{"formula": "hydroxylated rutile-SnO2(110) carrying 4.7 terminal OH nm⁻² and 4.7 bridging OH nm⁻²", "case": "reaction O-InEt2* + H2O → O-InEt(OH)* + C2H6 (co-reactant's ligand exchange; following O-H* + InEt3 → O-InEt2* + C2H6; the grafted In is bonded to one O and one OH of the surface), surface supercell of 1.29 nm²", "xc": "r2SCAN+rVV10", "remark": "this method missed its lab check on barriers; a higher saddle may lie on the way; sensitive to the slab's thickness", "energy barrier measured from the adsorbed state [eV]": 0.93, "transition state energy with respect to the isolated reactants [eV]": 0.13, "Ea,rev (from an intermediate) [eV]": 1.78}
{"formula": "(2×1) Ge(100) with one hydrogen atom chemisorbed on each atom of the surface dimers", "case": "etch step (*Ge)2(*GeH)GeBr + HBr(g) → (*Ge)2GeBr2 + *GeH2 (HBr breaking the Ge-Ge dimer bond), in-plane cell area of 1.28 nm²", "xc": "rev-vdW-DF2//r2SCAN+rVV10", "remark": "r2SCAN+rVV10 missed its lab check on barriers", "activation energy Ea with respect to the adsorbed reactant state [eV]": 1.16, "barrier height relative to the separated reactants [eV]": 0.89, "backward barrier [eV]": 0.95, "overall energy barrier (largest rise from any state to a later one) [eV]": 1.16}